First-principles data

* BaLuAuTe3 [Cmcm]: GGA-PBEsol polycrystalline transverse sound velocity 1.510 km/s, Debye temperature (elastic) 161.7 K
* SrAuP [P213], (110) surface plane, 9.3-Å-thick slab: HSE calculated electronic band gap 1.09 eV
* Hf8CN7 [P2/m], neutral vacancy on the N sublattice (site 4 of 5), supercell size: 32 atoms: OFR2 D(E) averaged from about 0.4 eV below to about 0.4 eV above EF 0.255 states/eV per atom
* hexagonal CsAlF4: HSE calculated largest spacing between adjacent energy levels near the Fermi level 9.183 eV, calculated gap between the highest occupied and lowest unoccupied levels 9.183 eV
* InPS3 [Immm]: r²SCAN cell volume per atom 24.8 A^3/atom
* Ru2PtAg [R3m]: GGA-PBEsol elastic modulus C13 123.7 GPa, elastic modulus C33 384.5 GPa, elastic modulus C44 61.80 GPa, Voigt-Reuss-Hill Poisson ratio ν_VRH 0.310, longitudinal wave velocity of the polycrystalline aggregate 5.148 km/s, polycrystalline transverse sound velocity 2.702 km/s
* In7GaSe6S2 [Pm], P substituting for S (site 2 of 2), 1 in 4: HSE06+D3(BJ) energy of substitution 2.41 eV
* Mg2SeTe [R-3m], (11-20) surface plane, 8.0-Å-thick slab: TASK EA 2.08 eV
* Nb5Se2 [I4/mmm]: MS-B86bl calculated electronic band gap 0.00 eV
* Ag2Cu3Al2 [C2/m], (001) surface plane, 13.8-Å-thick slab: vdW-DF2 (remark: doubtful: it includes the strain energy of another functional's geometry) surface energy 0.58 J m-2
* CaNi2O5 [Pmmn], (100) surface plane, 5.4-Å-thick slab: GGA-PBEsol VBM depth below vacuum 4.42 eV
* ScNi2Pt2Au [Imm2]: LDA (remark: doubtful: it includes the strain energy of another functional's geometry) energy relative to the composition-weighted average of ScNi4Au and ScPt4Au in their F-43m forms -64.70 meV per atom